Calculated properties

An In atom (bonded to 6 O; 3.19 Å from the defect) at interstitial H (charge -1; as H on metal; nearest metals Ga at 1.6 Å, Zn at 1.8 Å, Zn at 2.5 Å, Ga at 2.6 Å and Zn at 2.7 Å) in a-InGaZnO4 obtained at a quenching rate of 3 K ps⁻¹ was studied in r2SCAN meta-GGA (remark: such values missed their lab check, which had only other elements; a learned potential made the glass; usually not the lowest form at this charge), where its C_Q (e²qQ/h) of ¹¹⁵In equals 299 MHz and its electric field gradient asymmetry parameter equals 0.62.

An In atom (bonded to 6 O; 2.59 Å from the defect) at interstitial H (charge +1; as a hydroxyl; nearest metals Zn at 2.3 Å, In at 2.6 Å, In at 2.7 Å, In at 2.7 Å and Zn at 3.0 Å) in amorphous indium gallium zinc oxide with an atomic ratio of In:Ga:Zn = 5:1:3 was studied in HSE06 on r2SCAN geometries (remark: such values missed their lab check, which had only other elements; a learned potential made the glass), where its C_Q (e²qQ/h) of ¹¹⁵In equals 75 MHz.

An In atom (bonded to 5 O; 3.66 Å from the defect) at an O vacancy holding two H (charge +2; as one H on metal and a hydroxyl; the missing O was bonded to 3 In; nearest metals In at 2.0 Å, In at 2.3 Å, In at 2.6 Å, In at 2.9 Å and In at 3.3 Å) in amorphous In-Ga-Zn oxide (In:Ga:Zn = 5:1:6) was studied in LAK on r2SCAN geometries (remark: such values missed their lab check, which had only other elements; a learned potential made the glass), where its C_Q (e²qQ/h) of ¹¹⁵In equals -223 MHz.

An In atom (bonded to 6 O; 3.71 Å from the defect) at an O vacancy holding two H (charge +2; as one H on metal and a hydroxyl; the missing O was bonded to 4 In; nearest metals In at 2.1 Å, In at 2.3 Å, In at 2.6 Å, In at 2.6 Å and In at 3.3 Å) in amorphous indium gallium zinc oxide with an atomic ratio of In:Ga:Zn = 4:2:3 was studied in HSE06 on r2SCAN geometries (remark: such values missed their lab check, which had only other elements; a learned potential made the glass), where its C_Q (e²qQ/h) of ¹¹⁵In equals -275 MHz.

An In atom (bonded to 5 O at 2.08 to 2.18 Å) in amorphous In-Ga mixed oxide with a molar In-to-Ga ratio of 3:1 (defect-free, quenched sample 4) was studied in r2SCAN with semicore states (remark: such values missed their lab check, which had only other elements; a learned potential made the glass), where its C_Q (e²qQ/h) of ¹¹⁵In equals 216 MHz.

An In atom (bonded to 5 O; 3.52 Å from the defect) at an O vacancy holding one H (charge +1; as H on metal; the missing O was bonded to 2 In and 2 Ga; nearest metals Ga at 2.1 Å, In at 2.2 Å, In at 2.2 Å, Ga at 2.4 Å and In at 3.5 Å) in amorphous indium gallium zinc oxide with an atomic ratio of In:Ga:Zn = 3:2:1 was studied in HSE06 on r2SCAN geometries (remark: such values missed their lab check, which had only other elements; a learned potential made the glass), where its C_Q (e²qQ/h) of ¹¹⁵In equals 299 MHz.

Within HSE06 on r2SCAN geometries, an In atom (neighbours O at 2.10, 2.12, 2.12, 2.23, 2.42 and 2.52 Å; nearest metal Zn at 3.27 Å; 3.18 Å from the defect) at interstitial H (charge +1; as a hydroxyl; nearest metals Zn at 2.5 Å, In at 2.7 Å, In at 2.8 Å, In at 3.2 Å and In at 3.2 Å) in amorphous indium gallium zinc oxide with an atomic ratio of In:Ga:Zn = 2:1:1 (remark: such values missed their lab check, which had only other elements; a learned potential made the glass) is found to have a C_Q (e²qQ/h) of ¹¹⁵In of -135 MHz and an electric field gradient asymmetry parameter of 0.76.

An In atom (bonded to 5 O at 2.02 to 2.26 Å) in amorphous In-Ga oxide (In:Ga = 2:1) (defect-free, quenched sample 1) was studied in HSE06 on r2SCAN geometries (remark: such values missed their lab check, which had only other elements; a learned potential made the glass), where its C_Q (e²qQ/h) of ¹¹⁵In equals 126 MHz.

Within LAK on r2SCAN geometries, an In atom (with a share of the trapped electrons; neighbours O at 2.08, 2.09, 2.14 and 2.14 Å; H at 1.98 Å; nearest metal Zn at 3.11 Å; 1.98 Å from the defect) at an O vacancy holding one H (charge -1; as H on metal; the missing O was bonded to 3 In and 1 Zn; nearest metals In at 1.7 Å, In at 2.1 Å, In at 2.5 Å, In at 2.7 Å and Zn at 3.7 Å) in amorphous indium gallium zinc oxide with an atomic ratio of In:Ga:Zn = 3:1:2 (remark: such values missed their lab check, which had only other elements; a learned potential made the glass; it may ionize in a larger cell; metals trap two of the electrons, and in HSE06 such forms are almost never as stable as charge +1) is found to have a C_Q (e²qQ/h) of ¹¹⁵In of -134 MHz and an electric field gradient asymmetry parameter of 0.51.

An In atom (with a share of the trapped electrons; neighbours O at 2.19, 2.31, 2.38 and 2.46 Å; nearest metal Zn at 3.14 Å; 3.68 Å from the defect) at interstitial H (charge -1; as a hydroxyl; nearest metals In at 2.5 Å, Zn at 2.7 Å, In at 2.8 Å, In at 2.8 Å and In at 3.1 Å) in amorphous In-Ga-Zn oxide (In:Ga:Zn = 2:1:3) was studied in LAK on r2SCAN geometries (remark: such values missed their lab check, which had only other elements; a learned potential made the glass; it may ionize in a larger cell; metals trap two of the electrons, and in HSE06 such forms are almost never as stable as charge +1; includes a lasting rearrangement of the glass), where its C_Q (e²qQ/h) of ¹¹⁵In equals -172 MHz and its electric field gradient asymmetry parameter equals 0.76.

Within LAK on r2SCAN geometries, an In atom (bonded to 6 O; 2.63 Å from the defect) at interstitial H (charge +1; as a hydroxyl; nearest metals Zn at 2.5 Å, Zn at 2.5 Å, Zn at 2.5 Å, In at 2.6 Å and Zn at 3.1 Å) in amorphous indium gallium zinc oxide with an atomic ratio of In:Ga:Zn = 1:3:6 (remark: such values missed their lab check, which had only other elements; a learned potential made the glass) is found to have a C_Q (e²qQ/h) of ¹¹⁵In of -184 MHz.

An In atom (bonded to 5 O; 3.78 Å from the defect) at an O vacancy holding one H (charge +1; as H on metal; the missing O was bonded to 4 In and 1 Zn; nearest metals Zn at 1.9 Å, In at 2.4 Å, In at 2.6 Å, In at 2.8 Å and In at 2.8 Å) in amorphous In-Zn mixed oxide with a molar In-to-Zn ratio of 5:1 was studied in LAK on r2SCAN geometries (remark: such values missed their lab check, which had only other elements; a learned potential made the glass; the sign means little, as η is near 1), where its C_Q (e²qQ/h) of ¹¹⁵In equals -296 MHz.